First-principles data

1. CdMg₂S₂Se (R3m): PBEsol volume 24 A^3/atom
2. AlCo₂CuGaTi (Pmm2), ordering with Pmm2 symmetry, 0% of pairs unlike: PBEsol DOS within ~0.4 eV of E_F 0.587 states/eV per atom, ΔE relative to the Pmm2 ordered structure (50% unlike pairs) -2.177 meV atom⁻¹